Calculated properties

hexagonal SrCuP (P-6m2, no. 187)
functional: r2SCAN meta-GGA
elastic constant C13: 30.91 GPa
elastic constant C33: 124.4 GPa
elastic constant C44: 38.89 GPa
Poisson's ratio (Hill average): 0.220
longitudinal speed of sound in a polycrystal: 5.343 km/s
transverse speed of sound in a polycrystal: 3.201 km/s